Simulation summary

| Formula | Case | Functional | r(Ru-O) [Å] | Shortest Ru-Ru bond distance [Å] | Upper end of the Ru–Ru bond-length range [Å] | Surface–adsorbate Ru–S bond length [Å] |
|---|---|---|---|---|---|---|
| 0.25 ML O(hcp)/Ru(0001)-(2×2) | surface Ru atom (bonded to O and 9 Ru, and to S of the adsorbate; 1.1 Å below the adsorbate-free surface's top heavy atom; one of 3 alike) beside adsorbed atomic S, coverage 0.99 per nm² | r²SCAN+rVV10 | 2.03 | 2.60 | 2.83 | 2.31 |